Calculated properties

| Crystal | Symmetry | System | Theory | Result |
|---|---|---|---|---|
| Li3Na5Nb8O24 | R3 | no spin | r2SCAN | atomic volume 11.6 Å3/atom |
| IrPSi | Pmn2_1 | - | r2SCAN, of the electrons alone, at long wavelengths | optical index n 4.160; Δn 0.451 |
| Cs2CuI5Pd | Pmm2 | - | r2SCAN+rVV10 | electron band mass 0.34 m₀ |
| CrF6 | R-3 | - | r2SCAN+rVV10 | lattice energy 54.9 kJ/mol |
| BaTiO3 | Amm2 | - | r2SCAN | total magnetic moment per atom 0.00 μB per atom |
| Br3CsF | P4/mmm | - | r2SCAN, from the optical spectrum | Drude plasma frequency 3.42 eV |
| CsPt4Si4 | I4/m | - | r2SCAN+rVV10, from the optical spectrum | Drude plasma frequency 2.94 eV |
| AcBr3 | P6_3/m | temperature: 300 | Boltzmann equation in PET-MAD, on a structure that the potential relaxed and DFT didn't | off-diagonal fraction κ_OD/κ_L at 300 K (phonon Boltzmann transport, MLFF) 13 %; relative weight of the four-phonon channel in the scattering of phonons that carry heat, from MLIP-based Boltzmann transport at 300 K 11 %; phonon mean free path at 50% cumulative lattice thermal conductivity at 300 K (BTE, machine-learning potential) 14.7 nm |
| MgO4Rb2Si | Cmc2_1 | - | r2SCAN | ρ_calc 3.54 g/cm³; signed distance to the hull of all other phases (positive above) 28 meV atom⁻¹; cohesion energy 5.02 eV per atom |
| LuPbBi | P4/nmm | - | r2SCAN+rVV10 | ρ_calc 11.42 g/cm³; signed distance to the hull of all other phases (positive above) 177 meV atom⁻¹; cohesion energy 3.85 eV per atom; N(E_F) 0.44 per eV per atom |
| AgCuSnS3 | Cc | - | HSE06 | calculated smallest direct band-gap energy E_g,dir 0.72 eV |
| Li3Cu4CoO8 | C2/m | - | r2SCAN | total magnetic moment per atom 0.10 μB per atom |
| Li4SrP2 | R-3m | - | r2SCAN | electron band mass 0.46 m₀ |
| RhSi3Th | I4mm | - | PBEsol | full-QHA α_V/3 at 300 K (PBEsol) 8.3 10⁻⁶/K; PBEsol thermal expansion mode cancellation ratio −α_neg/α_pos at 300 K 0.0 % |
| BaBiPd | P6_3/mmc | - | r2SCAN | rms electron velocity at the Fermi level 4.50 10⁵ m/s; intermediate-to-minimum plasma frequency ratio 5.0 |
| DyTl3 | Pm-3m | - | PBEsol, quasi-harmonic to first order | α_L (directional mean, 300 K, PBEsol) 20.5 10⁻⁶/K; GGA-PBEsol mean Grüneisen coefficient at 300 K 2.15 |